First-principles data

r²SCAN-D4//ωB97X-D3(BJ) gives the gas-phase dissociation SF5Br → SF4Br + F (remark: not checked against measurements; a species has a lower, rearranged form) a dissociation energy at 0 K of 4.09 eV.
r²SCAN-D4//ωB97X-D3(BJ) gives gas-phase AlH3(AsH3) fragmentation yielding AlH3 and AsH3 (remark: not checked against measurements) a dissociation energy at 0 K of 0.50 eV.
r²SCAN-D4//ωB97X-D3(BJ) gives the gas-phase dissociation MoCpBr2 → MoCpBr + Br (remark: not checked against measurements) a dissociation energy at 0 K of 3.52 eV.
ωB97M-V//ωB97X-D3(BJ) predicts that the gas-phase dissociation H2O2 → HO2 + H (parent molecule: hydrogen peroxide) (remark: not checked against measurements) has a dissociation energy at 0 K of 3.58 eV.